Simulation summary

SnCdO3 (Pnma, orthorhombic), temperature: 300, bands: hse06, carriers: electrons, doping: 19 by r²SCAN's bands fitted to HSE06's (with spin-orbit coupling) -> band-gap energy of the bands employed, from HSE06 with spin-orbit coupling (SOC) 2.57 eV
CdHgMg2Se4 (I-42m, tetragonal) by r²SCAN's bands fitted to HSE06's (with spin-orbit coupling) -> band-gap energy of the bands employed, from HSE06 with spin-orbit coupling (SOC) 1.88 eV